DFT results

r²SCAN+rVV10 run on bare Ru(0001) slab, reaction Ru(EtCp)2 → C14H17Ru* + H* (by C-H scission; Ru(EtCp)2 = bis(ethylcyclopentadienyl)ruthenium) at a full inhibitor layer of diethyl disulfide (bound by Et2S2 → 2 C2H5S*; 2.5 per nm²), supercell area of 1.57 nm² (remark: not checked against measurements; the inhibitors move aside, over an unknown barrier) finished: energy change of reaction from isolated reactants to adsorbed products = -0.02 eV